First-principles data

Crystal & Symmetry & Theory & Result \\
\hline
Tutton salt Rb₂Mg(SO₄)₂·6H₂O & - & r2SCAN & Bader volume averaged over Rb sites 27.2 Å3; Bader volume averaged over Mg sites 4.6 Å3; Bader volume averaged over H sites 1.7 Å3; Bader volume averaged over S sites 3.6 Å3; Bader volume averaged over O sites 17.9 Å3 \\
Ti2PtGe2 & C2/m & r2SCAN & Bader volume averaged over Ti sites 11.2 Å3; Bader volume averaged over Pt sites 22.0 Å3; Bader volume averaged over Ge sites 18.3 Å3 \\
La₈RhIn₃ & #186 & r2SCAN & Bader volume averaged over La sites 28.0 Å3; Bader volume averaged over Rh sites 32.6 Å3; Bader volume averaged over In sites 41.4 Å3 \\
Na₅GdMo₄O₁₆ & #88 & r2SCAN & Bader volume averaged over Na sites 8.9 Å3; Bader volume averaged over Gd sites 13.9 Å3; Bader volume averaged over Mo sites 10.3 Å3; Bader volume averaged over O sites 16.8 Å3 \\